First-principles data

crystal & symmetry & functional & remark & energy of mixing ΔE_mix (reference states: ZrO2 and WO2, both in space group P21/c) [meV per atom] \\
\hline
WZrO4 & Pc & PET-MAD-S 1.6 (machine-learned potential) & doubtful: the cell and its end members may not have kept one structure & 99.56 \\
Zr3WO8 & P1 & DFT-PBEsol & doubtful: the cell and its end members may not have kept one structure & 65.14 \\